Calculated properties

hydroxylated monoclinic HfO2(-111), with 2.3 terminal OH and 2.3 bridging OH per nm², C atom (bonded to H and 2 C; one of 5 alike) of intact adsorbed PhSH, coverage 0.76 per nm²; r2SCAN on r2SCAN+rVV10 geometries; Bader charge of C (ground state): 0.00 e; Bader charge of C (with the core hole, counting its charge): -1.21 e; adsorbate's gain of Bader electrons with the core hole (which overstates the charge transfer): 0.12; range of the initial-state C 1s shifts over the like atoms (highest less lowest): 0.18 eV
tungstenite (tungsten disulphide) in P63/mmc, substitutional C impurity at the S site (C_S), 2H polytype, at the measured lattice, charge 0, atom: C with 3 W at 2.02 Å and 1 S at 2.62 Å, part of the defect; r²SCAN; Bader charge of C (ground state): -0.98 e